Relaxed structures from a DFT study of Cd on In's site at the In core of the 30° Shockley partial in InP (F-43m)

They can include metastable forms and reference structures, such as a clean host or a free molecule. Learned potentials proposed many of the starting structures, and made any amorphous part.

The defect in the dipole's cell (CdIn287P288, charge +2, net moment 1 μB), relaxed in r2SCAN:
576
Lattice="22.3452 -20.4671 0.9988 21.172 20.4671 -0.9253 0 0 16.707" pbc="T T T"
P 13.005 9.784 -0.398
P 27.512 9.784 -0.252
In 15.432 10.627 -0.276
In 29.907 10.647 -0.337
P 15.461 13.194 -0.26
P 17.894 6.39 -0.22
P 25.143 6.377 -0.181
In 20.311 7.229 -0.183
In 27.541 7.234 -0.239
P 20.282 9.784 -0.206
In 22.695 10.631 -0.2
P 22.697 13.187 -0.169
In 17.886 14.042 -0.182
In 25.103 14.038 -0.202
P 22.81 2.968 -0.09
In 17.968 3.838 -0.145
In 25.208 3.824 -0.11
P 17.954 16.605 -0.097
P 25.127 16.592 -0.124
In 20.383 17.47 -0.072
In 15.861 0.444 0.042
In 30.206 0.453 0.034
P 13.523 -0.478 0.142
P 20.544 -0.429 0.056
In 22.948 0.417 0.052
P 18.298 -3.826 0.21
In 20.704 -2.98 0.18
In 13.549 -3.031 0.293
In 27.996 -2.996 0.267
P 30.526 -7.239 0.405
P 32.977 -3.753 0.402
In 11.176 -6.561 0.48
In 32.943 -6.342 0.5
P 11.226 -4.047 0.491
P 8.737 -7.281 0.619
In 6.345 -3.006 0.733
In 35.439 -2.981 0.802
P 6.388 -0.443 0.867
In 4.055 0.469 0.983
P 35.715 -0.452 1.126
P 42.931 -0.436 1.08
In 40.535 0.427 1.137
P 4.405 3.002 1.236
In 6.859 3.83 1.302
P 6.92 6.386 1.421
In 35.951 3.948 1.471
P 35.987 6.481 1.537
P 9.973 -0.636 1.629
Cd 33.557 0.659 1.616
In 9.358 7.196 1.622
P 11.892 2.921 1.72
P 33.571 3.148 1.703
In 31.149 7.293 1.717
P 31.134 9.834 1.735
In 11.792 10.656 1.672
P 14.244 6.381 1.77
P 28.763 6.401 1.843
P 16.651 9.788 1.823
In 26.307 10.633 1.844
In 14.302 3.824 1.851
In 28.801 3.85 1.901
P 21.524 6.379 1.914
In 16.667 7.228 1.857
In 23.932 7.227 1.906
P 23.902 9.782 1.886
In 19.072 10.632 1.879
P 19.089 13.192 1.908
P 26.303 13.186 1.873
In 21.505 14.045 1.927
P 19.185 2.977 1.965
P 26.423 2.967 1.983
In 21.594 3.825 1.987
P 21.562 16.604 2.011
In 23.975 17.47 1.989
P 24.19 -0.441 2.14
In 12.243 0.41 2.144
In 19.352 0.429 2.149
In 26.585 0.416 2.123
In 21.94 -16.616 2.231
P 16.952 -0.424 2.192
P 31.395 -0.433 2.16
P 19.527 -17.482 2.269
P 22.005 -14.059 2.325
In 24.423 -13.21 2.336
In 21.999 -6.387 2.344
P 21.933 -3.832 2.273
In 17.104 -2.976 2.303
In 24.344 -2.993 2.288
In 17.223 -13.163 2.379
P 24.444 -10.651 2.372
P 17.209 -10.617 2.417
In 19.619 -9.779 2.37
In 26.865 -9.812 2.421
P 26.855 -7.251 2.395
P 19.587 -7.227 2.358
In 14.753 -6.396 2.444
P 14.71 -3.842 2.408
P 29.24 -3.848 2.38
In 31.654 -2.964 2.43
In 29.276 -6.41 2.473
In 9.961 -3.1 2.474
P 31.724 -10.694 2.569
In 12.375 -9.806 2.56
P 12.357 -7.261 2.605
P 34.158 -7.231 2.612
In 7.531 -6.433 2.714
In 36.592 -6.418 2.821
P 7.558 -3.884 2.771
In 7.821 0.429 2.798
P 36.648 -3.85 2.9
In 39.091 -3.006 2.994
P 2.961 -0.438 3.088
In 0.574 0.437 3.138
P 39.302 -0.446 3.208
In 36.932 0.46 3.21
P 8.134 2.928 3.374
P 37.105 3.006 3.527
In 34.778 7.285 3.645
In 10.592 3.721 3.748
P 10.583 6.305 3.733
In 32.341 3.963 3.765
P 32.358 6.49 3.804
In 13 7.206 3.841
P 13.004 9.782 3.78
In 29.924 10.663 3.833
In 27.548 7.247 3.933
P 27.524 9.798 3.924
In 15.429 10.63 3.903
P 15.454 13.197 3.92
P 15.527 2.971 3.976
P 30.005 3.002 4
In 17.952 3.819 4.037
P 17.887 6.376 3.957
P 25.151 6.382 3.993
In 20.305 7.224 3.995
P 20.284 9.783 3.969
In 22.697 10.635 3.976
P 22.713 13.195 4.005
In 17.88 14.039 3.996
In 25.122 14.054 3.974
P 22.817 2.971 4.083
In 25.212 3.829 4.062
P 17.94 16.601 4.081
P 25.187 16.615 4.05
In 20.365 17.463 4.107
P 27.767 -0.453 4.249
P 20.591 -0.434 4.224
In 15.662 0.427 4.242
In 22.984 0.421 4.218
In 30.125 0.455 4.165
P 23.127 -17.474 4.318
In 25.551 -16.613 4.33
In 18.343 -16.605 4.367
P 25.625 -14.057 4.429
In 20.807 -13.197 4.419
P 23.209 -7.239 4.44
In 18.379 -6.388 4.449
P 18.32 -3.835 4.384
P 25.57 -3.844 4.396
In 20.722 -2.986 4.356
In 27.988 -3.006 4.439
P 13.223 -0.433 4.37
P 18.394 -14.049 4.457
In 28.052 -13.217 4.501
P 28.086 -10.654 4.522
P 20.815 -10.64 4.457
In 16.004 -9.788 4.518
In 23.231 -9.796 4.456
P 15.976 -7.24 4.515
In 25.628 -6.404 4.472
In 13.476 -2.983 4.474
P 13.601 -10.646 4.614
In 30.513 -9.816 4.638
P 30.522 -7.24 4.582
P 32.962 -3.766 4.573
In 11.113 -6.352 4.666
In 32.942 -6.358 4.676
P 11.057 -3.763 4.684
P 8.733 -7.254 4.794
In 6.432 -2.998 4.901
In 35.411 -3.006 4.98
P 6.73 -0.439 4.99
In 4.285 0.428 5.124
P 35.698 -0.435 5.316
P 42.861 -0.442 5.265
In 40.479 0.439 5.319
P 4.443 2.981 5.401
In 6.883 3.813 5.459
In 35.983 3.927 5.643
P 6.931 6.376 5.584
P 35.976 6.462 5.725
In 33.53 0.676 5.814
In 9.363 7.197 5.791
In 11.794 10.657 5.849
P 11.842 2.886 5.927
P 33.557 3.161 5.875
In 31.139 7.299 5.9
P 31.131 9.838 5.911
In 14.274 3.793 6.039
P 14.23 6.358 5.951
P 28.755 6.406 6.022
In 16.656 7.214 6.032
P 16.648 9.777 5.997
In 26.305 10.627 6.019
P 19.191 2.976 6.138
In 28.789 3.858 6.077
P 21.526 6.378 6.088
In 23.933 7.225 6.079
P 23.901 9.779 6.061
In 19.07 10.626 6.054
P 19.092 13.187 6.079
P 26.297 13.179 6.054
In 21.508 14.043 6.098
In 23.982 17.478 6.146
P 26.414 2.97 6.162
In 21.599 3.824 6.16
P 21.57 16.603 6.175
P 16.972 -0.433 6.289
P 24.168 -0.444 6.332
P 31.369 -0.441 6.306
In 19.365 0.427 6.282
In 26.555 0.42 6.318
P 19.513 -17.475 6.448
In 21.93 -16.61 6.411
P 22 -14.054 6.502
In 24.417 -13.2 6.514
P 24.443 -10.643 6.548
P 19.582 -7.231 6.543
In 21.994 -6.391 6.525
P 14.71 -3.852 6.534
P 21.928 -3.836 6.459
In 17.102 -2.984 6.459
In 24.339 -2.996 6.469
In 17.215 -13.174 6.559
P 17.203 -10.626 6.603
In 19.615 -9.785 6.551
In 26.866 -9.806 6.602
P 26.859 -7.244 6.573
In 14.758 -6.404 6.601
P 29.245 -3.835 6.559
In 31.673 -2.999 6.622
In 12.105 0.403 6.565
P 31.727 -10.694 6.744
In 12.374 -9.812 6.694
P 12.359 -7.268 6.693
In 29.281 -6.405 6.652
P 34.158 -7.23 6.792
In 7.525 -6.448 6.902
In 9.926 -3.099 6.913
In 36.589 -6.405 7
P 7.527 -3.902 6.991
P 36.634 -3.83 7.084
In 39.085 -3.006 7.172
P 2.992 -0.426 7.176
In 7.68 0.446 7.223
In 0.598 0.438 7.252
P 39.267 -0.443 7.397
In 36.9 0.477 7.476
P 8.091 2.964 7.576
P 9.932 -0.627 7.739
P 37.096 3.018 7.727
In 34.769 7.307 7.829
In 10.561 3.74 7.943
P 10.575 6.319 7.911
In 32.33 3.946 7.996
P 32.358 6.479 7.974
In 12.996 7.209 8.017
P 13.006 9.784 7.956
In 29.906 10.647 8.01
P 15.557 2.976 8.149
P 17.895 6.388 8.132
In 27.538 7.235 8.116
P 20.283 9.783 8.146
P 27.511 9.785 8.102
In 15.432 10.629 8.074
P 15.462 13.197 8.087
P 29.99 3.008 8.175
In 17.968 3.836 8.209
In 25.205 3.825 8.245
P 25.14 6.377 8.173
In 20.312 7.228 8.17
In 22.696 10.63 8.153
P 22.698 13.186 8.183
In 17.89 14.039 8.167
In 25.104 14.037 8.151
P 17.959 16.602 8.247
P 25.128 16.592 8.228
P 22.808 2.968 8.263
In 20.387 17.47 8.276
P 20.542 -0.43 8.408
P 27.78 -0.45 8.413
In 15.862 0.443 8.396
In 22.944 0.416 8.402
In 30.14 0.473 8.367
P 23.137 -17.475 8.482
In 25.563 -16.615 8.488
In 20.703 -2.982 8.533
P 13.524 -0.478 8.496
In 18.342 -16.604 8.552
P 25.63 -14.058 8.594
P 18.392 -14.05 8.637
In 20.805 -13.198 8.598
P 20.817 -10.642 8.635
In 23.232 -9.797 8.636
P 23.213 -7.24 8.618
In 18.365 -6.383 8.628
In 25.63 -6.403 8.65
P 18.297 -3.828 8.563
P 25.572 -3.843 8.572
In 13.549 -3.032 8.646
In 27.988 -3.002 8.622
In 28.06 -13.228 8.668
P 28.088 -10.662 8.696
In 15.989 -9.781 8.696
P 15.956 -7.229 8.696
P 13.575 -10.613 8.792
In 30.514 -9.819 8.814
P 30.523 -7.241 8.76
In 11.175 -6.561 8.833
P 11.226 -4.048 8.845
P 32.969 -3.765 8.766
In 32.944 -6.359 8.858
P 8.737 -7.281 8.97
In 6.346 -3.005 9.085
In 35.415 -2.966 9.175
P 6.391 -0.443 9.218
In 4.058 0.469 9.332
P 42.932 -0.435 9.421
P 35.625 -0.404 9.54
In 40.539 0.433 9.47
P 4.407 3.003 9.588
In 6.86 3.83 9.655
In 35.957 3.927 9.845
P 6.92 6.386 9.775
P 35.975 6.462 9.898
P 9.973 -0.635 9.982
In 9.359 7.196 9.976
In 11.794 10.654 10.027
P 11.893 2.921 10.073
P 33.542 3.161 10.079
P 14.244 6.381 10.124
In 31.136 7.306 10.07
P 31.13 9.844 10.086
In 14.303 3.824 10.204
P 28.758 6.4 10.199
In 16.668 7.227 10.209
P 16.652 9.787 10.173
P 23.902 9.782 10.24
In 19.073 10.631 10.232
In 26.307 10.633 10.199
P 26.303 13.187 10.226
P 19.185 2.977 10.32
P 26.418 2.97 10.34
In 21.594 3.824 10.342
In 28.798 3.85 10.281
P 21.523 6.378 10.268
In 23.931 7.227 10.261
P 19.091 13.191 10.258
In 21.506 14.044 10.279
In 23.977 17.469 10.341
P 21.564 16.603 10.361
P 31.303 -0.453 10.482
P 16.952 -0.424 10.546
P 24.173 -0.444 10.496
In 12.243 0.41 10.498
In 19.353 0.429 10.503
In 26.561 0.419 10.485
In 33.538 0.682 10.515
P 19.526 -17.479 10.62
In 21.941 -16.615 10.582
P 21.928 -3.836 10.627
In 24.339 -2.996 10.644
P 22.004 -14.058 10.677
In 17.214 -13.173 10.737
In 24.423 -13.21 10.689
P 24.444 -10.651 10.725
In 19.615 -9.784 10.725
P 19.584 -7.231 10.712
P 26.855 -7.25 10.75
In 21.995 -6.39 10.698
P 29.234 -3.844 10.74
In 17.104 -2.976 10.656
P 17.204 -10.626 10.772
In 26.865 -9.812 10.775
In 14.753 -6.396 10.798
In 29.276 -6.41 10.83
P 14.71 -3.842 10.761
In 9.96 -3.099 10.827
In 31.655 -2.994 10.801
P 31.725 -10.693 10.924
In 12.374 -9.805 10.914
P 12.357 -7.26 10.958
P 34.163 -7.233 10.969
In 7.53 -6.432 11.066
P 7.557 -3.883 11.124
In 36.597 -6.416 11.168
P 36.659 -3.847 11.243
In 7.82 0.429 11.151
In 39.108 -3.016 11.343
P 2.967 -0.438 11.435
P 39.355 -0.459 11.548
In 0.582 0.438 11.48
In 36.994 0.424 11.605
P 8.134 2.927 11.728
P 37.113 2.985 11.891
In 34.778 7.289 12.008
In 10.592 3.72 12.101
P 10.583 6.304 12.086
P 13.005 9.78 12.135
In 32.343 4.011 12.181
P 32.348 6.527 12.155
In 13 7.205 12.195
In 29.92 10.669 12.187
P 15.527 2.971 12.33
P 17.887 6.377 12.311
P 25.149 6.382 12.349
In 20.304 7.225 12.349
In 27.547 7.246 12.292
P 20.284 9.784 12.323
P 27.522 9.798 12.278
In 15.431 10.626 12.252
In 22.697 10.636 12.33
P 15.458 13.192 12.265
In 17.884 14.034 12.349
In 25.121 14.055 12.328
P 22.817 2.971 12.439
P 30.019 2.987 12.357
In 17.952 3.819 12.391
In 25.212 3.829 12.424
P 22.711 13.196 12.36
P 17.948 16.595 12.434
P 25.185 16.616 12.405
In 20.371 17.461 12.458
P 27.742 -0.456 12.603
P 20.59 -0.434 12.58
In 15.663 0.427 12.596
In 22.982 0.422 12.579
In 30.103 0.428 12.575
P 23.129 -17.473 12.668
In 18.343 -16.607 12.722
In 25.553 -16.612 12.682
P 18.32 -3.835 12.738
In 20.721 -2.986 12.711
P 13.223 -0.433 12.723
P 18.394 -14.051 12.812
P 25.627 -14.056 12.781
In 20.807 -13.198 12.772
P 20.814 -10.641 12.811
In 23.23 -9.797 12.81
P 23.208 -7.24 12.794
In 18.38 -6.388 12.803
In 25.626 -6.405 12.827
P 25.566 -3.847 12.75
In 13.476 -2.982 12.828
In 27.982 -3.006 12.805
In 28.053 -13.215 12.854
P 28.088 -10.652 12.875
In 16.005 -9.787 12.873
P 15.976 -7.239 12.869
P 30.528 -7.235 12.936
P 32.982 -3.757 12.932
P 13.603 -10.643 12.968
In 30.515 -9.812 12.992
In 32.948 -6.351 13.032
In 11.112 -6.35 13.019
P 11.057 -3.761 13.038
P 8.731 -7.249 13.147
In 6.431 -2.998 13.255
In 35.445 -3.004 13.334
P 6.728 -0.439 13.344
In 4.282 0.428 13.478
P 42.89 -0.446 13.612
P 35.799 -0.463 13.699
In 40.517 0.44 13.667
In 33.56 0.676 13.714
P 4.441 2.981 13.755
In 6.882 3.813 13.812
P 6.931 6.375 13.938
In 35.976 3.921 14.001
P 35.981 6.46 14.079
In 9.363 7.197 14.144
P 33.568 3.144 14.226
In 11.793 10.658 14.203
P 11.841 2.886 14.281
P 14.23 6.358 14.305
In 31.131 7.316 14.261
P 31.128 9.852 14.265
In 14.274 3.793 14.393
In 28.805 3.845 14.438
P 21.525 6.379 14.442
P 28.757 6.398 14.375
In 16.656 7.215 14.386
In 23.933 7.226 14.435
P 16.647 9.778 14.351
P 23.9 9.78 14.416
In 19.069 10.627 14.409
In 26.305 10.628 14.374
P 19.09 13.188 14.436
P 26.296 13.18 14.408
P 19.19 2.978 14.493
P 26.422 2.97 14.518
In 21.598 3.825 14.515
In 21.506 14.044 14.453
P 21.568 16.604 14.532
In 23.98 17.479 14.502
P 16.972 -0.432 14.643
P 31.451 -0.397 14.642
In 19.365 0.429 14.639
P 24.172 -0.442 14.691
In 26.561 0.42 14.687
P 19.52 -17.473 14.799
In 21.934 -16.608 14.763
P 21.929 -3.835 14.813
In 17.103 -2.983 14.813
In 24.339 -2.995 14.825
P 22.004 -14.053 14.854
In 17.217 -13.173 14.914
In 24.42 -13.197 14.867
P 24.446 -10.64 14.901
In 19.616 -9.783 14.906
P 19.583 -7.23 14.896
P 26.865 -7.239 14.926
In 21.995 -6.39 14.88
P 14.71 -3.85 14.887
P 29.26 -3.824 14.912
In 12.104 0.403 14.919
P 17.205 -10.624 14.957
In 12.374 -9.808 15.047
In 26.869 -9.802 14.955
P 12.359 -7.264 15.046
In 14.759 -6.402 14.955
In 29.287 -6.393 15.006
In 31.684 -2.949 14.967
P 31.727 -10.694 15.097
P 34.16 -7.23 15.146
In 7.525 -6.447 15.258
In 36.596 -6.422 15.349
P 7.526 -3.902 15.346
In 9.925 -3.098 15.267
P 36.656 -3.858 15.429
In 39.096 -3.005 15.526
P 2.992 -0.426 15.533
In 0.598 0.438 15.614
In 7.678 0.446 15.578
P 39.328 -0.448 15.739
In 36.965 0.467 15.832
P 8.089 2.964 15.93
P 9.93 -0.626 16.092
P 37.109 3.015 16.077
In 34.769 7.312 16.178
In 10.56 3.74 16.297
P 10.574 6.319 16.265
P 32.36 6.483 16.317
In 32.36 3.945 16.353
In 12.995 7.209 16.371
P 15.556 2.976 16.503
P 30.015 2.996 16.528
P 23.136 -17.474 16.837
In 25.562 -16.615 16.843
P 27.821 -0.442 16.763
In 18.345 -16.603 16.905
P 25.63 -14.058 16.948
P 25.579 -3.84 16.924
P 18.4 -14.048 16.989
In 20.81 -13.196 16.951
In 28.06 -13.227 17.021
P 28.089 -10.661 17.049
P 20.821 -10.64 16.988
In 15.991 -9.778 17.049
In 23.235 -9.795 16.989
P 15.957 -7.226 17.049
P 23.216 -7.237 16.971
In 18.366 -6.38 16.981
In 25.634 -6.398 17.002
P 13.577 -10.608 17.143
In 30.515 -9.816 17.166
